Computed values

1. WC-type TaN with Al substituted on Ta sites at the (10-11) twin boundary, areal solute density 1/0.90 nm⁻²: r2SCAN meta-GGA (remark: not checked against measurements) Rice-Wang change in work of separation per solute atom, solute at its most stable site on either fracture surface (negative if embrittling) -1.38 eV, segregation-induced change in ideal work of fracture per unit area, solute at its most stable site on either fracture surface -0.24 J m⁻², E(solute at its most stable site on either fracture surface) − E(solute substituted in bulk TaN) -2.41 eV
2. Al substituting for Si at the coincidence interface of tetragonal MoSi2(110) with Ta-terminated WC-type TaN(0001), area per solute 0.71 nm², supercell with 4:9 surface cells, rotation angle 0.1°, in-plane strains in TaN of 2.8% and 2.5%: RPBE (remark: the same calculation in r2SCAN missed its lab check; an idealized interface, with no sites tried inside the TaN; the conductor would break within itself first) free-surface minus interface segregation energy per solute atom (Rice-Wang, negative = embrittling), with the solute on the MoSi2 fracture surface -0.02 eV
3. Y at the Σ11 (332)[1-10] symmetric tilt grain boundary in bcc Mo, areal solute density 1/0.93 nm⁻²: r2SCAN meta-GGA (remark: only its sign was checked against measurements) Rice-Wang change in work of separation per solute atom, solute at its most stable site on either fracture surface (negative if embrittling) -1.98 eV, segregation-induced change in ideal work of fracture per unit area, solute at its most stable site on either fracture surface -0.34 J m⁻²
4. Al-for-Ni substitution at the coincidence-site-lattice interface of NiSi2(111) (Si-terminated) and TaN(0001) (WC-type, Ta-terminated), area per solute 0.88 nm², supercell with 7:12 surface cells, rotation angle 10.9°, in-plane strains in TaN of -1% and -1%: RPBE (remark: the same calculation in r2SCAN missed its lab check; an idealized interface, with no sites tried inside the TaN; the conductor would break within itself first) free-surface minus interface segregation energy per solute atom (Rice-Wang, negative = embrittling), with the solute on the NiSi2 fracture surface 0.61 eV
5. Cu substituting for Co at the coincidence interface of Si-terminated CoSi2(111) with N-terminated wurtzite AlN(000-1), area per solute 1.10 nm², supercell with 9:13 surface cells, rotation angle 13.9°, in-plane strains in AlN of 0.7% and 0.7%: r2SCAN meta-GGA (remark: this method missed its lab check; an idealized interface, with no sites tried inside the AlN; the conductor would break within itself first; includes a transfer of charge that parted faces wouldn't have) free-surface minus interface segregation energy per solute atom (Rice-Wang, negative = embrittling), with the solute on the AlN fracture surface 0.79 eV, W_sep(segregated) − W_sep(clean) per unit area, solute on the AlN fracture surface 0.11 J m⁻²
6. Cr at the coincidence-lattice interface between Cu(111) and Si-terminated 3C-SiC(111), area per solute 0.72 nm², supercell with 13:9 surface cells, rotation angle 13.9°, in-plane strains in SiC of -1.4% and -1.4%: RPBE (remark: the same calculation in r2SCAN missed its lab check; an idealized interface, with no sites tried inside the SiC; the conductor would break within itself first) free-surface minus interface segregation energy per solute atom (Rice-Wang, negative = embrittling), with the solute on the Cu fracture surface 0.57 eV
7. Ar at the Σ17(410)[001] STGB in fcc Cu, areal solute density 1/0.79 nm⁻²: RPBE (remark: only its sign in r2SCAN was checked against measurements) Rice-Wang change in work of separation per solute atom, solute at its most stable site on either fracture surface (negative if embrittling) -3.90 eV
8. Ru_Si at the (103)[010] symmetric tilt grain boundary in C11b WSi2, areal solute density 1/1.00 nm⁻²: r2SCAN meta-GGA (remark: not checked against measurements) Rice-Wang change in work of separation per solute atom, solute at its most stable site on either fracture surface (negative if embrittling) -0.35 eV, segregation-induced change in ideal work of fracture per unit area, solute at its most stable site on either fracture surface -0.06 J m⁻², E(solute at its most stable site on either fracture surface) − E(solute substituted in bulk WSi2) -2.49 eV